First-principles data

Compound  Symmetry  System  Method  Result
monoclinic CsRbH₄N₂  Pm  (001)-plane biaxial strain: +1.5%  DFT (PBEsol)  lowest optical phonon frequency at Γ (imaginary shown as negative) 32.05 cm^-1; relative permittivity ε_r (electronic contribution, averaged over directions) 2.919; static refractive index n(0) averaged over directions 1.708
BSi2As  I-42d  -0.75% biaxial strain in the (001) plane  SOGGA  lowest optical phonon frequency at Γ (imaginary shown as negative) 138.5 cm^-1
rhombohedral Ca₂PdZn₃  R3̄m  -  DFT (PBEsol)  lowest optical phonon frequency at Γ (imaginary shown as negative) 102.6 cm^-1; phonon-induced electrical resistivity parallel to the basal plane at 300 K 13.93 uOhm cm; phonon-limited electrical resistivity ρ_c at 300 K 16.69 uOhm cm; λ_ep 0.435; electron mean free path λ (300 K) 7.504 nm
monoclinic Bi₃ScS₃Te₃  Pm  -  r²SCAN+D3(BJ)  lowest optical phonon frequency at Γ (imaginary shown as negative) 38.52 cm^-1
CaRh2TlSi  I4mm  at 5 GPa  PET-MAD-S 1.6 (machine-learned potential)  lowest optical phonon frequency at Γ (imaginary shown as negative) 107.6 cm^-1
cristobalite-type PNO  I2₁2₁2₁  (010)-plane biaxial strain: +1%  DFT (r2SCAN)  lowest optical phonon frequency at Γ (imaginary shown as negative) 221.0 cm^-1; directionally averaged lattice thermal conductivity κ_L at 300 K 55.90 W/(m·K); κ_l,avg (300 K, no isotope scattering) 55.97 W/(m·K)
orthorhombic Ti₃MoIr₂  Cmmm  (001)-plane biaxial strain: -1%  MACE-MPA-0 (machine-learned potential)  lowest optical phonon frequency at Γ (imaginary shown as negative) 87.73 cm^-1
rhombohedral ZnHfO₃  R3c  -  DFT (r2SCAN)  lowest optical phonon frequency at Γ (imaginary shown as negative) 80.47 cm^-1; relative permittivity ε_r (electronic contribution, averaged over directions) 4.383; static refractive index n(0) averaged over directions 2.094; n_e − n_o -0.031
trigonal Ti₃C₂N  P3̄m1  ε_[11̄00] = +1.6%, uniaxial  SevenNet-l3i5 (machine-learned potential)  lowest optical phonon frequency at Γ (imaginary shown as negative) 171.7 cm^-1
MgZnO2  P4/nmm  -  DFT (PBEsol)  lowest optical phonon frequency at Γ (imaginary shown as negative) 123.8 cm^-1; directionally averaged lattice thermal conductivity κ_L at 300 K 13.34 W/(m·K); κ_L perpendicular to c at 300 K 14.85 W/(m·K); κ_l,avg (300 K, no isotope scattering) 13.57 W/(m·K)
TaTi2Al4  I4/mmm  -  DFT (PBEsol)  lowest optical phonon frequency at Γ (imaginary shown as negative) 94.59 cm^-1; phonon-induced electrical resistivity parallel to the basal plane at 300 K 62.01 uOhm cm; phonon-limited electrical resistivity ρ_c at 300 K 21.00 uOhm cm; λ_ep 0.315; electron mean free path λ (300 K) 5.164 nm
orthorhombic TiMoSiGe  Pmm2  -  PET-OMAD-S (machine-learned potential)  lowest optical phonon frequency at Γ (imaginary shown as negative) 54.39 cm^-1
Hg2SnGeP4  I-4  on the lattice of Hg2SnSiP4  DFT (r2SCAN)  lowest optical phonon frequency at Γ (imaginary shown as negative) 36.32 cm^-1
Cs3K2AgSb2  R-3m  -4.5% biaxial strain in the (0001) plane  PET-OMAD-S (machine-learned potential)  lowest optical phonon frequency at Γ (imaginary shown as negative) 42.19 cm^-1
monoclinic CdZn₂Te₃  Cc  -  SevenNet-l3i5+D3(BJ) (machine-learned potential)  lowest optical phonon frequency at Γ (imaginary shown as negative) 27.79 cm^-1
trigonal Fe₂Co₃Ge  P3̄m1  ε_[0001] = -3%, uniaxial  DFT (r2SCAN)  lowest optical phonon frequency at Γ (imaginary shown as negative) 180.3 cm^-1